DFT results

Crystal; Space group; Case; Theory; Remark; Result
Mg3CdTe4; P-43m; Ni on Cd's site, an ordered alloy; DD-RSH-CAM; this method missed its lab check; "highest thermodynamically stable charge state 0.00 e; minimum stable charge state -1 e"
single Co adatom at a close-packed step on vicinal Pt(100); -; -; GGA-PBEsol; the same calculation in r2SCAN+rVV10 missed its lab check on barriers; "terrace migration energy for hopping, upper terrace 1.149 eV; diffusion barrier for hopping along the lower step edge 0.841 eV; barrier for adatom descent by rolling over the step edge, from the upper-edge site 1.184 eV; ΔE_ES for the hopping mechanism, E_TS(descent) − E_TS(terrace) 0.122 eV; interlayer diffusion barrier by the exchange (push-out) mechanism, from the upper step edge 0.842 eV; step-edge (Ehrlich–Schwoebel) barrier for interlayer exchange, descent saddle minus terrace saddle -0.220 eV"
Si-site P at the commensurate WSi2(110)/TaN(0001) heterointerface, with tetragonal WSi2 and Ta-terminated TaN of WC type; -; solute coverage 1 atom per 0.71 nm², 4:9 coincidence cell, 0.2° rotation, TaN strained 3.1% and 2.3%; RPBE; "the same calculation in r2SCAN missed its lab check; an idealized interface, with no sites tried inside the TaN; the conductor would break within itself first"; Rice-Wang change in work of separation per solute atom, solute on the WSi2 fracture surface (negative if embrittling) -0.10 eV
bare β-Si3N4(0001); -; "N atom (bonded to 2 C and Sn, and to Si of the surface; one of 2 alike) of intact adsorbed Sn(NMe2)4, coverage 0.67 per nm²"; r2SCAN on r2SCAN+rVV10 geometries; the surface is metastable, as it has a lower form; "atoms-in-molecules (AIM) charge on N in the ground state -1.47 e; Bader charge of N with the core hole (hole charge included) -1.31 e; increase in the adsorbate's Bader electron population with the core hole (an overestimate of the charge transfer) 0.25; range of initial-state N 1s core-level shifts among like atoms (max − min) 0.20 eV"